{"formula": "Hg1 K2 Sn1 Te4", "sg": "I-42m, No. 121", "xc": "r2SCAN+rVV10", "K 3p PDOS per atom integrated over occupied states": 6.0, "occupied K 3p band centre relative to the VBM [eV]": -13.79, "Hg 5d PDOS per atom integrated over occupied states": 10, "occupied Hg 5d band centre relative to the VBM [eV]": -6.38, "Sn 5s PDOS per atom integrated over occupied states": 1.4, "occupied Sn 5s band centre relative to the VBM [eV]": -7.56}
{"formula": "Sc3HfIr12", "sg": "P4/mmm", "xc": "r2SCAN meta-GGA", "Sc 3d PDOS per atom integrated over occupied states": 2.0, "DOS-weighted average of E − EF over occupied Sc 3d states [eV]": -2.79, "Hf 5d PDOS per atom integrated over occupied states": 3.1, "DOS-weighted average of E − EF over occupied Hf 5d states [eV]": -3.44, "Ir 5d PDOS per atom integrated over occupied states": 7.9, "DOS-weighted average of E − EF over occupied Ir 5d states [eV]": -2.98}
{"formula": "Cu3 La2 Ni1 Sb4", "sg": "P-4m2, No. 115", "xc": "r2SCAN meta-GGA", "Cu 3d PDOS per atom integrated over occupied states": 9.7, "DOS-weighted average of E − EF over occupied Cu 3d states [eV]": -3.72, "Sb 5s PDOS per atom integrated over occupied states": 1.6, "DOS-weighted average of E − EF over occupied Sb 5s states [eV]": -10.06, "Sb 5p PDOS per atom integrated over occupied states": 3.7, "DOS-weighted average of E − EF over occupied Sb 5p states [eV]": -3.78}
{"formula": "C12H14Cl2N2", "sg": "Pnnm, No. 58", "xc": "r2SCAN+rVV10", "Cl 3p PDOS per atom integrated over occupied states": 5.7, "occupied Cl 3p band centre relative to the VBM [eV]": -0.17}